Calculated properties

| crystal | case | method | remark | result |
|---|---|---|---|---|
| alpha-quartz SiO2 | point defect Ir_Si, charge -3, spin 1, about C1 symmetry, nucleus: O with 2 Si at 1.58 to 1.68 Å, 3.23 Å from the atom with the most spin | hybrid DFT (HSE06) | the ground state is unsure | oxygen-17 hyperfine interaction tensor eigenvalue closest to zero -6.86 MHz; principal component of A(¹⁷O) with the second-largest magnitude -6.87 MHz; largest-magnitude principal value of the ¹⁷O hyperfine tensor -10.4 MHz; A_iso^core(¹⁷O) 0.61 MHz |
| nitrogen-on-oxygen substitutional defect in amorphous indium-gallium-zinc oxide (In:Ga:Zn molar ratio of 2:3:1) | O site coordinated by one Ga (1.86 Å), one Zn (2.05 Å) and two In (2.10, 2.30 Å) in the pristine host | DFT (r2SCAN) | a learned potential made the glass; not checked against measurements, and a related check on crystals missed; a single hole may be bound too weakly; one site in one model | E_CBM - E(+/0) 0.30 eV; E_CBM - E(0/−) 0.92 eV; E(+/0) - E_VBM 1.05 eV; E(0/−) - E_VBM 0.43 eV |
| *AlCl3 → *AlCl2 + *Cl over Rh(111) | - | r2SCAN+rVV10//rev-vdW-DF2 | this method puts whole depositions too far uphill; the slab's lower magnetic state isn't used | ΔE of reaction with adsorbates at infinite separation -0.26 eV |
| amorphous Si2N2O slab bearing NH2 (1.7 nm⁻²), OH (3.4 nm⁻²) and NH (3.4 nm⁻²) | SiH4 adsorbed, 1.18 nm² periodic slab, gas held at 10 Pa | transition-state theory on r2SCAN+rVV10 | not checked against measurements; one patch of a glass that a learned potential made; the slab has a lower form | log10 of the equilibrium fractional coverage by the intact molecule at 250 °C, ignoring reactions -7.9 |